When B11 TiAg (space group P4/nmm) is calculated with vdW-DF (remark: doubtful), the avg. Fermi velocity vF is 3.599 10⁵ m/s.
We ran r2SCAN on ZrWGe2 (space group P-6m2, #187) (fixed WTiGe2 cell) and found that its avg. Fermi velocity vF is 4.290 10⁵ m/s, its direction-averaged Drude plasma frequency is 5.044 eV, its ħω_p,ab is 5.551 eV, its bare c-axis plasma frequency ωp,c is 3.836 eV, its orientationally averaged ρλ figure of merit is 12.84 10⁻¹⁶ Ω m² and its ρλ figure of merit for basal-plane transport is 10.34 10⁻¹⁶ Ω m².